Pt4Ni2CuAgAl8 (space group Imm2) (+2% biaxial strain in the (001) plane) was studied in DFT (PBE), where its longest Al bond length in the first coordination shell equals 3.300 Å and its strain perpendicular to the (001) plane equals -2.854 %. Hf₂SSeTe₂ (space group P3m1) (on the lattice of Mo2SSeTe2) was studied in DFT (r2SCAN), where its density of states within about 0.2 eV of the Fermi energy equals 0.786 states/eV per atom.